When alpha-Ge is calculated with r²SCAN, the longitudinal acoustic velocity (polycrystalline average) is 5.239 km/s, the polycrystalline shear wave velocity is 3.223 km/s and the elastic Debye temperature θ_D is 372.7 K. In the lab, it shows a longitudinal speed of sound of 5400 m/s, or 5.4 km/s (low frequency), a transverse speed of sound of 3.1 km/s (293 K) and a Debye temperature of 378 K (diamond cubic, calorimetric, from low-temperature heat capacity).
When Ga substituting for Al in V3Al (Pm-3n) (25% Ga) is calculated with r²SCAN, the maximum local spin moment is 0.500 Bohr magnetons.
We ran GGA-PBE on LiNiVO4 (Cmcm, #63) and found that its maximum local spin moment is 1.545 Bohr magnetons.
We ran GGA-PBEsol on Li (Cmcm, #63) and found that its ρ is 0.570 g/cc, its average nearest-neighbor distance is 3.052 Å and its mean Li–neighbor distance (12 nearest neighbors) is 3.059 Å. Experiment gives Li (Im-3m) a density of 0.534 g/cm³ (at STP).